First-principles data

G0W0 from r²SCAN, with the vacuum from r²SCAN gives a (001) slab of O₃RaSi (space group P2₁2₁2₁, orthorhombic) a G0W0 electron affinity of the most stable surface of 0.13 eV and a G0W0 ionization potential of the most stable surface of 7.05 eV.
G0W0 from r²SCAN, with the vacuum from r²SCAN predicts that the (010) surface of BaSr3Zr4O12 (space group Pm) (remark: from the mean of two faces 1.8 eV apart) has a G0W0 electron affinity of the most stable surface of 0.37 eV and a G0W0 ionization potential of the most stable surface of 6.07 eV.
G0W0 from r²SCAN, with the vacuum from r²SCAN gives a (011) slab of weberite-type Dy₃O₇Ta (space group C222₁, orthorhombic) (remark: 4f levels left out) a G0W0 electron affinity of the most stable surface of 1.94 eV and a G0W0 ionization potential of the most stable surface of 7.67 eV.
G0W0 from r²SCAN, with the vacuum from r²SCAN predicts that the (001) surface of SrGeO3 (space group P212121) has a G0W0 electron affinity of the most stable surface of 1.43 eV and a G0W0 ionization potential of the most stable surface of 7.93 eV.